Calculated properties

When a C atom (in C3H9Si; bonded to 3 H and Si; one of 3 alike) of the adsorbed product of the step O-H* + SiMe3Cl → O-SiMe3* + HCl on amorphous SiO2 with 4.1 OH per nm² (coverage 0.69 per nm²) is calculated with PBEsol ΔSCF on r²SCAN+rVV10 geometries (remark: its lab check passed, but had no case like this; one small patch, and a learned potential made the glass; the surface is metastable, as it has a lower form; the product may have lower forms), the C 1s BE (vs. E_vac of the adsorbate-free surface, one-point calibration to experiment) is 289.78 eV.